Calculated properties

- crystalline AlP (F-43m) containing 6.25 Ge_Al impurities per hundred Al sites (1.5×10²¹ cm⁻³), neutral dopants in a periodic supercell, lattice constants fixed at the undoped r2SCAN values, -43m site symmetry: r²SCAN (remark: not checked against measurements) avg. NN bond length at the Ge atom 2.396 Å, Ge off-center displacement 0.00 Å, average nearest-neighbor distance of the replaced atom in the undoped crystal 2.372 Å